Formula & System & Method & Remark & Result \\
\hline
Zn and Zr co-doped wurtzite AlN (16.7% and 16.7% of cation sites, respectively) & (0001) film under +1% biaxial strain, one quasirandom Al32Zn8Zr8N48 supercell, lowest of the unconstrained polarization-reversal paths found, 48 f.u. reversed & r2SCAN+rVV10 & not checked against measurements & switching barrier 67.1 meV per formula unit \\
aluminum-doped Hf0.5Zr0.5O2 in the polar Pca2_1 phase, Al on 6.25% of cation sites with compensating V_O on 1.56% of O sites & (001) film under +1% biaxial strain, one quasirandom Hf15Zr15Al2O63 supercell, lowest of the unconstrained polarization-reversal paths found, 32 f.u. reversed & r²SCAN & not checked against measurements; the path passes a structure below both polar states & switching barrier 12.0 meV per formula unit \\
neodymium-doped ZrO2 in the polar Pca2_1 phase, Nd on 6.25% of cation sites with compensating V_O on 1.56% of O sites & (111) layer under equibiaxial strain of -2%, one Zr30Nd2O63 special quasi-random cell, domain-wall-free switching through Pbcm with oxygen displaced across the cation layers & GGA-PBEsol & not checked against measurements & switching barrier 118.4 meV per formula unit; energy of the reversed state relative to the start, with the dopants left in place 10.8 meV per formula unit; spontaneous polarization (half the charge switched along c) 65.5 μC/cm² \\
wurtzite ZnO with yttrium substituted on 4.17% of cation sites and a compensating cation-vacancy concentration of 2.08% of cation sites & 0 GPa, one Zn45Y2O48 quasirandom supercell, lowest of the unconstrained ferroelectric switching paths found, 48 formula units & HSE06 on r2SCAN+rVV10 geometries & not checked against measurements & switching barrier 45.0 meV per formula unit \\
indium-doped HfO2 in the polar Pca2_1 phase, In on 6.25% of cation sites with compensating V_O on 1.56% of O sites & (111) layer under equibiaxial strain of +2%, one Hf30In2O63 special quasi-random cell, domain-wall-free switching through Pbcm with oxygen displaced across the cation layers & HSE06 on r2SCAN+rVV10 geometries & not checked against measurements & switching barrier 223.1 meV per formula unit \\
wurtzite polymorph of GaN with As substituting for 4.17 of every 100 anions & mechanically free, Ga48N46As2 cell, homogeneous polarity inversion along the layered hexagonal pathway & HSE06 on r2SCAN+rVV10 geometries & not checked against measurements & switching barrier 514.6 meV per formula unit \\
Mg and Zr co-doped wurtzite AlN (16.7% and 16.7% of cation sites, respectively) & (0001) film under +3% biaxial strain, one quasirandom Al32Mg8Zr8N48 supercell, lowest of the unconstrained polarization-reversal paths found, 48 f.u. reversed & GGA-PBEsol & not checked against measurements & switching barrier 39.5 meV per formula unit \\
cerium-doped HfO2 in the polar Pca2_1 phase, Ce on 12.5% of cation sites & (001) layer under equibiaxial strain of +2%, one Hf28Ce4O64 special quasi-random cell, domain-wall-free switching through Pbcm with oxygen displaced across the cation layers & HSE06 on r2SCAN+rVV10 geometries & not checked against measurements & switching barrier 204.8 meV per formula unit \\